DFT results

With DFT-r2SCAN, we obtain for Ru3Rh [P63/mmc] an average vacancy-set energy of 2.36 eV.

With DFT-r2SCAN, we obtain for cubic Zr₆Cu₁₆Al₇ [Fm-3m] an average vacancy-set energy of 1.84 eV.

Calculations on rhombohedral Mg₃In [R-3m] with DFT-r2SCAN yield an average vacancy-set energy of 0.69 eV.

Calculations on monoclinic Ca₂PdZn [P2₁/m] with DFT-r2SCAN yield an average vacancy-set energy of 1.05 eV.

Calculations on ScMg2Zn [F-43m] with DFT-r2SCAN yield an average vacancy-set energy of 0.26 eV.

With DFT-r2SCAN, we obtain for ScHfSi2 [Amm2] an average vacancy-set energy of 2.23 eV.

With DFT-r2SCAN, we obtain for orthorhombic Mn₂Ni [Pnma] an average vacancy-set energy of 1.55 eV.

With DFT-r2SCAN, we obtain for tetragonal Zr₄FeCo [I422] an average vacancy-set energy of 2.43 eV.

With DFT (LDA), we obtain for tetragonal Sc₄Mg₃Cu [P4/mmm] an average vacancy-set energy of 1.53 eV.

With DFT-r2SCAN, we obtain for rhombohedral CoNi [R-3m] an average vacancy-set energy of 1.73 eV.

Calculations on orthorhombic CoRu [Pmma] with DFT-r2SCAN yield an average vacancy-set energy of 2.06 eV.

With DFT-r2SCAN, we obtain for Nb5Si3 [P63/mcm] an average vacancy-set energy of 2.32 eV.

With DFT-r2SCAN, we obtain for Hf3Ni4Ge2Si2 [Immm] an average vacancy-set energy of 1.65 eV.

With DFT-r2SCAN, we obtain for tetragonal Fe₅Ni₇ [P4/mmm] an average vacancy-set energy of 1.74 eV.

With DFT-r2SCAN, we obtain for tetragonal FeNi₁₂Sn₃ [P4/mmm] an average vacancy-set energy of 1.15 eV.

Calculations on TiPdCu2 [Pmmn] with DFT-r2SCAN yield an average vacancy-set energy of 1.51 eV.